We ran rigid-ion Morse (force field) on cubic ZrCaO3 and found that its lowest zone-centre optic mode frequency (negative when imaginary) is -92.63 cm⁻¹.
We ran PBEsol on orthorhombic MgLiN and found that its lowest zone-centre optic mode frequency (negative when imaginary) is 164.5 cm⁻¹, its average κL at 300 K is 9.020 W/(m K) and its orientation-averaged phonon thermal conductivity at 300 K for isotopically pure material is 9.152 W/(m K).
We ran r2SCAN on Al4V3MnY2C2 (Fmmm, orthorhombic) (remark: not the ground state) and found that its lowest zone-centre optic mode frequency (negative when imaginary) is 103.8 cm⁻¹.
We ran SCC-DFTB (tight binding) on hexagonal diamond Si (+1.5% (0001) biaxial strain) and found that its lowest zone-centre optic mode frequency (negative when imaginary) is 126.5 cm⁻¹.
When Rh2O3(II)-type In2O3 (+3% (010) biaxial strain) is calculated with PBEsol, the lowest zone-centre optic mode frequency (negative when imaginary) is 88.23 cm⁻¹.
When SnAl2ZnN4 (I-4, tetragonal) is calculated with r2SCAN, the lowest zone-centre optic mode frequency (negative when imaginary) is 173.6 cm⁻¹, the average κL at 300 K is 51.68 W/(m K), the κph(300 K) perpendicular to the c axis is 51.69 W/(m K) and the orientation-averaged phonon thermal conductivity at 300 K for isotopically pure material is 55.57 W/(m K).
When ZnCo2Ge2 (P-3m1, trigonal) (lattice fixed to that of Co2SiGe2) is calculated with r2SCAN, the lowest zone-centre optic mode frequency (negative when imaginary) is 147.3 cm⁻¹.
When WCu2Ni (I4/mmm) is calculated with SevenNet-0 (machine-learned potential), the lowest zone-centre optic mode frequency (negative when imaginary) is 114.7 cm⁻¹.
We ran PET-MAD-S 1.6+D3(BJ) (machine-learned potential) on cinnabar (HgS) (P3221) (+1.6% biaxial strain in the (11-20) plane, other dimensions held) and found that its lowest zone-centre optic mode frequency (negative when imaginary) is 36.26 cm⁻¹.
We ran PET-MAD-S 1.6+D3(BJ) (machine-learned potential) on Ta2O5 (Pmmn, orthorhombic) and found that its lowest zone-centre optic mode frequency (negative when imaginary) is 18.55 cm⁻¹.
When Pt5Rh (Cmmm, orthorhombic) (ε_biax = +3% in the (010) plane, all other strains zero) is calculated with MACE-MPA-0 (machine-learned potential), the lowest zone-centre optic mode frequency (negative when imaginary) is 82.21 cm⁻¹.
We ran PET-MAD-S 1.6 (machine-learned potential) on PtAu5 (C2/m) (at 8 GPa) and found that its lowest zone-centre optic mode frequency (negative when imaginary) is 62.47 cm⁻¹.
We ran HSE06 on MoPt2-type Pt2V (+1% (001) biaxial strain) and found that its lowest zone-centre optic mode frequency (negative when imaginary) is 107.2 cm⁻¹.
We ran r2SCAN+D3(BJ) on ordered TiS0.5SeTe0.5 (P3m1, trigonal) (lattice fixed to that of Hf2SSe2Te) and found that its lowest zone-centre optic mode frequency (negative when imaginary) is 17.69 cm⁻¹.
We ran HSE06 on Hf2Si (I4/mcm, tetragonal) (-1.2% (001) biaxial strain) and found that its lowest zone-centre optic mode frequency (negative when imaginary) is 103.9 cm⁻¹.
We ran r2SCAN on GaCuRhCa2 (Imm2, orthorhombic) and found that its lowest zone-centre optic mode frequency (negative when imaginary) is 103.6 cm⁻¹.
When ordered PbZr0.5Ti0.5O3 (Cm, monoclinic) is calculated with HSE06, the lowest zone-centre optic mode frequency (negative when imaginary) is 32.72 cm⁻¹.
When SnIrNiTi (I-4m2, tetragonal) (lattice fixed to that of TiIrRhSn) is calculated with r2SCAN (remark: doubtful: differences from other cells or methods may come from unequal k-meshes, smearings or other settings), the lowest zone-centre optic mode frequency (negative when imaginary) is 122.1 cm⁻¹.
When CrO (P42/mmc) is calculated with rev-vdW-DF2 (remark: not the ground state), the lowest zone-centre optic mode frequency (negative when imaginary) is 200.9 cm⁻¹.
We ran r2SCAN on ZnSi (R-3m) and found that its lowest zone-centre optic mode frequency (negative when imaginary) is -80.34 cm⁻¹.
We ran BLYP+D3 on α-oxygen (O) (under an applied pressure of 4.5 GPa) and found that its lowest zone-centre optic mode frequency (negative when imaginary) is 50.93 cm⁻¹.
We ran PBEsol on AlKSeTe (I212121, orthorhombic) (uniaxially strained by +2.4% along [010]) and found that its lowest zone-centre optic mode frequency (negative when imaginary) is 39.82 cm⁻¹, its ε∞ (isotropic average) is 5.293 and its n_avg (long-wavelength limit, mean over directions) is 2.301.
We ran optPBE-vdW on Ba2HFCl2 (P-4m2, tetragonal) (lattice fixed to that of Sr2HFCl2) and found that its lowest zone-centre optic mode frequency (negative when imaginary) is 85.09 cm⁻¹.
We ran r2SCAN on InGa4Sb5 (R3m) (-1.2% biaxial strain in the (0001) plane) and found that its lowest zone-centre optic mode frequency (negative when imaginary) is 29.89 cm⁻¹.